| Crystal | Space group | Functional | Remark | Ratio of bulk modulus to shear modulus | Longitudinal elastic wave velocity (vl) [km/s] | Transverse speed of sound [km/s] | Mean sound speed [km/s] | ΘD [K] | Theoretical minimum κL [W/mK] |
|---|---|---|---|---|---|---|---|---|---|
| AlAu4 | I4/m, #87 | DFT (r2SCAN) | metallic, and in good metals electrons carry most of the heat | 8.75 | 3.09 | 0.97 | 1.11 | 128 | 0.42 |
| AuPtTeO6 | C2/c, #15 | DFT (r2SCAN) | - | 2.83 | 4.42 | 2.17 | 2.43 | 310 | 0.89 |
| Pt2Ta | I4/mmm, #139 | DFT (r2SCAN) | metallic, and in good metals electrons carry most of the heat | 3.31 | 4.41 | 2.05 | 2.30 | 271 | 0.74 |
| Nb4TaB6 | Cmmm, #65 | DFT (r2SCAN) | metallic, and in good metals electrons carry most of the heat | 1.32 | 8.13 | 4.99 | 5.51 | 742 | 2.1 |
| V6NiSb | Pm-3 | DFT (r2SCAN) | metallic, and in good metals electrons carry most of the heat | 2.10 | 6.49 | 3.50 | 3.91 | 486 | 1.3 |
| Cr2ErSi2 | I4/mmm, #139 | DFT (r2SCAN) | metallic, and in good metals electrons carry most of the heat | 1.49 | 5.49 | 3.27 | 3.62 | 422 | 1.0 |
| K2Li2CeSe4 | C2/m | r2SCAN+rVV10 | - | 1.80 | 3.75 | 2.12 | 2.36 | 237 | 0.51 |
| AlSr3P3 | Cmce, #64 | r2SCAN+rVV10 | - | 1.83 | 5.19 | 2.91 | 3.24 | 324 | 0.69 |